DFT results

| Formula | Space group | Functional | Mean formation energy of a set of vacancies [eV] |
|---|---|---|---|
| ZrMnSi | #62 | r²SCAN | 2.72 |